Computed values

r²SCAN on HSE06 geometries run on 4H-silicon carbide (P63mc, No. 186), Mg(Si)–C(Si) pair, 4H polytype, charge 0, spin 1, on the hexagonal site of Si and the quasi-cubic site of Si, about C1 symmetry, nucleus: Si with 4 C at 1.85 to 1.88 Å, 1.85 Å from the atom with the most spin (remark: the ground state is unsure; the isotropic part lacks core polarization) finished: ²⁹Si isotropic hf coupling (Axx + Ayy + Azz)/3 = 27.5 MHz, anisotropic ²⁹Si hyperfine constant b (A∥ = a + 2b) = 0.43 MHz
r²SCAN on HSE06 geometries run on diamond cubic silicon (Fd-3m, No. 227), Cr(i)–In(Si) pair, charge +1, spin 2, about Cs symmetry, nucleus: Si with 4 Si at 2.33 to 2.36 Å, 4.89 Å from the atom with the most spin (remark: the isotropic part lacks core polarization) finished: ²⁹Si isotropic hf coupling (Axx + Ayy + Azz)/3 = -8.27 MHz, anisotropic ²⁹Si hyperfine constant b (A∥ = a + 2b) = -0.76 MHz
DD-PBE0 on HSE06 geometries run on beta-silicon nitride, Rh(i) defect, charge -2, spin 1/2, about C3h symmetry, nucleus: Si with 4 N at 1.73 to 1.75 Å, 3.08 Å from the atom with the most spin, mean of 6 alike (remark: this charge is never the stable one; the isotropic part lacks core polarization) finished: ²⁹Si isotropic hf coupling (Axx + Ayy + Azz)/3 = 2.48 MHz, anisotropic ²⁹Si hyperfine constant b (A∥ = a + 2b) = -0.30 MHz
HSE run on α-quartz silica, Cu(i)–Sn(Si) pair, charge +2, spin 1/2, about C1 symmetry, nucleus: Si with 4 O at 1.57 to 1.68 Å, 2.75 Å from the atom with the most spin (remark: the isotropic part lacks core polarization) finished: ²⁹Si isotropic hf coupling (Axx + Ayy + Azz)/3 = 3.32 MHz, anisotropic ²⁹Si hyperfine constant b (A∥ = a + 2b) = -0.52 MHz